Simulation summary

Formula, Space group, Case, Theory, Remark, Result, experiment
beta-HgS, F-43m, -, DFT-LDA, doubtful: it includes the strain energy of another functional's geometry, E_f -0.23 eV per atom, formation enthalpy = -12.9 kcal/mol (metacinnabar)
(010)-oriented ordered Sr₀.₂₅Ca₀.₇₅O surface, No. 12, 6.9 Å film, rigid-ion Morse (force field), -, γ_surf 1.32 J/m2, -
(001)-oriented Ta₂NbGe₆ surface, No. 21, 20.4 Å film, DFT (PBE), -, electron work function 4.37 eV, -
(112̄0)-oriented Ga₃NAs₂ surface, No. 156, 5.6 Å film, DFT (PBEsol), -, EA 4.46 eV, -
LiSbSe₂, No. 11, -, DFT (PBE), -, E_f -0.62 eV per atom, -
SnZnS2, R3m, "sheet, 1 layer", DFT-LDA, doubtful, EA 4.61 eV, -
Ga5AlP2As4, R3, -, DFT-LDA, -, theoretical widest band gap in the vicinity of the Fermi level 0.769 eV; theoretical energy of the lowest unoccupied state relative to the highest occupied state 0.769 eV, -
Tl3VSe4, I-43m, -, DFT (PBEsol), -, unit-cell parameter a 7.648 Å; ρ_calc 7.274 g/cm3; mean nearest-neighbor separation 2.593 Å; average distance between each Se atom and its closest neighbour 2.274 Å, -